First-principles data

Calculations on the reaction MoHCp(CO)3(g) + 5 HCOOH(g) → Mo(s) + 13 CO(g) + 8 H2(g) with CCSD(T) with measured sublimation enthalpies yield a reaction enthalpy at 298 K of 7.85 eV.

Calculations on an isolated pair of neutral Ne and Hg atoms (lowest electronic state found) with scalar-relativistic r2SCAN yield a highest occupied molecular orbital energy at a separation of 0.25 Å of -2.07 eV, a highest occupied molecular orbital energy at a separation of 0.3 Å of -2.64 eV, a highest occupied molecular orbital energy at a separation of 0.35 Å of -3.19 eV, a highest occupied molecular orbital energy at a separation of 0.4 Å of -3.95 eV, a highest occupied molecular orbital energy at a separation of 0.45 Å of -4.26 eV and a highest occupied molecular orbital energy at a separation of 0.5 Å of -5.09 eV.

Calculations on the ligand transfer O* + SO2Cl2 → O-SO2Cl* + Cl*, which hands Cl to a top Hf atom (originally bonded to 5 O) on bare amorphous HfO2 (1.19 nm² cell) with transition-state theory on RPBE//r2SCAN+rVV10 (remark: not checked against measurements; one patch of a glass that a learned potential made; this method's largest rise lies between other states) yield a log10(rate/s⁻¹) per free site, from the gas at 1 Torr and 150 °C of -7.2, a log10(rate/s⁻¹) per free site, from the gas at 1 Torr and 250 °C of -5.8 and a log10(rate/s⁻¹) per free site, from the gas at 1 Torr and 350 °C of -4.8.

Calculations on the aqueous cleavage of the Hf-O bond of Hf(OH)3-OY(OH)2(H2O) (a cluster model of doped or mixed HfO2) by OH⁻ (hydrolysis reaction, 3 additional explicit waters, etchant concentration 1 mol/L) with ωB97M-V/SMD//B3LYP-D4 (remark: this method missed its lab check; the change with temperature is unreliable; the metal has fewer neighbors than in many solids, so may react far more easily than its film; the metal may hold too few waters; ωB97M-V's barriers on metals are below measured ones; forms with a further bridge, which can be much lower, were left out) yield a ΔG‡(80 °C, largest rise from reactants or any earlier minimum) of 64.9 kJ mol⁻¹ and a log10 of the Eyring rate constant per bond (s⁻¹) at 80 °C and 1 M etchant of 3.3.